DFT results

With HSE06, we obtain for W2Rh (Fd-3m) a density of states within about 0.2 eV of the Fermi level of 0.450 states/eV per atom, a shear modulus (Hill average) of 84.28 GPa, a Young's modulus (Hill average) of 228.6 GPa, an elastic constant C11 of 376.4 GPa, an elastic constant C12 of 209.9 GPa and an elastic constant C44 of 84.99 GPa. With r2SCAN, we obtain for Ca2RhZn3 (R-3m) a calculated band gap of 0.00 eV. With HSE06, we obtain for In4AsP3 (Pm-3m) (+2% uniaxial strain along [110]) an energy relative to the unstrained cell of 2.116 meV/atom and a uniaxial stress, positive in tension of 1.597 GPa. Calculations on CsBC (P-6m2, No. 187) with LDA yield a lowest optical phonon at the zone centre (negative if imaginary) of 125.2 cm⁻¹. Calculations on Au4CuSn (Cmmm, No. 65) with HSE06 yield a density of states within about 0.2 eV of the Fermi level of 0.267 states/eV per atom. Calculations on Hf2CTe (R-3m, No. 166) with PBEsol yield a formation energy of -0.85 eV per atom. With WC, we obtain for Al2Se2Te (I41md) (-4.5% uniaxial strain along [100]) a calculated band gap of 2.28 eV. Calculations on Zr2MoSe3Te3 (P3m1, No. 156) with rVV10 yield a bulk modulus of 35 GPa. With HISS, we obtain for As2O2Te (I4/mmm, No. 139) a density of states within about 0.2 eV of the Fermi level of 0.088 states/eV per atom. Calculations on FrRb2TaO4 (I-42m, No. 121) with r2SCAN yield a volume of 23.9 Å³ per atom. Calculations on MgZrZnSn (Pmmm, No. 47) with PET-MAD-S 1.6 (machine-learned potential) yield a shear modulus (Hill average) of 43.85 GPa, a Young's modulus (Hill average) of 110.7 GPa, a Poisson's ratio (Hill average) of 0.262, a longitudinal speed of sound in a polycrystal of 4.645 km/s, a transverse speed of sound in a polycrystal of 2.637 km/s and an elastic Debye temperature of 323.1 K. With r2SCAN+SOC, we obtain for FeSi (P6/mmm) a density of states within about 0.2 eV of the Fermi level of 0.548 states/eV per atom, a largest spin moment on one atom of 1.522 μB and a largest orbital moment on one atom, in size of 0.030 μB. With MACE-MPA-0 (machine-learned potential), we obtain for Nb2VAu9 (P-3m1, No. 164) a formation energy of 0.15 eV per atom. With GFN1-xTB (tight binding), we obtain for GeSiC (Imm2) (+3% uniaxial strain along [100], other dimensions held) an energy relative to the unstrained cell of 9.682 meV/atom and a uniaxial stress, positive in tension of 6.679 GPa. With r2SCAN+SOC, we obtain for Nb4Mo3Pt (Pmmm, No. 47) (+4.5% biaxial strain in the (001) plane) a volume of 17.4 Å³ per atom. With r2SCAN, we obtain for WAlS4 (C2/m) a density of 4.939 g/cm³, a mean distance to the nearest neighbour of 2.317 Å, a lattice constant a of 11.12 Å, a lattice constant b of 6.769 Å, a lattice constant c of 6.109 Å and a β of the conventional cell of 97.33 °. With r2SCAN, we obtain for SrF2 (P-62m, No. 189) (on the lattice of BaF2) (remark: without LO-TO splitting) a highest zone-center phonon of 293 cm⁻¹. Experiment gives unstrained SrF2 (fluorite, Fm-3m) a highest zone-centre phonon of 383 cm⁻¹ (300 K). Calculations on HfNbW2C4 (Pmm2, No. 25) with PET-OMAD-S (machine-learned potential) yield a lowest optical phonon at the zone centre (negative if imaginary) of -95.13 cm⁻¹. With SevenNet-l3i5 (machine-learned potential), we obtain for SnGe3 (R3m) (+0.5% biaxial strain in the (0001) plane) an energy relative to the unstrained cell of 0.324 meV/atom and a mean in-plane stress, positive in tension of 0.395 GPa. With PBEsol, we obtain for Ba2AgP (R3m, No. 160) a lowest optical phonon at the zone centre (negative if imaginary) of 57.64 cm⁻¹. Calculations on CsRb3H4Se4 (P1, No. 1) with r2SCAN yield a volume of 30.7 Å³ per atom. Calculations on Nb2RuAg (P4/mmm, No. 123) with PET-OMat-S (machine-learned potential) yield a formation energy of 0.11 eV per atom. With HSEsol, we obtain for CaPd2Zn2 (Fmmm, No. 69) a calculated band gap of 0.00 eV. With r2SCAN+SOC, we obtain for PdSnBi2 (Cmmm, No. 65) a volume of 27.5 Å³ per atom. With HSE06, we obtain for Al2PSb (P3m1, No. 156) (at 2 GPa) a calculated band gap of 1.00 eV. Calculations on PtPd (I41/amd) with r2SCAN yield a formation energy of -0.03 eV per atom. Calculations on Ni2In3 (P-3m1, No. 164) with WC yield a density of states within about 0.2 eV of the Fermi level of 0.331 states/eV per atom. Calculations on Sc4TiO8 (C2/m, No. 12) (-0.75% biaxial strain in the (010) plane) with PBEsol yield a calculated smallest direct gap of 3.005 eV. Calculations on Sn2Si3C4Ge (R3m, No. 160) (at 3 GPa) with PBEsol yield a density of states within about 0.2 eV of the Fermi level of 0.128 states/eV per atom. Calculations on Ga4TeSeS2 (Cm) (+1% biaxial strain in the (100) plane) with r2SCAN+D3(BJ) yield a lowest optical phonon at the zone centre (negative if imaginary) of 60.36 cm⁻¹. Calculations on Cs2Na2Cd2Te3Se (C2, No. 5) with PBEsol yield a bulk modulus of 18 GPa. Calculations on Al5AsSb4 (R3m, No. 160) (at 1.5 GPa) with HSEsol yield a volume of 26.8 Å³ per atom.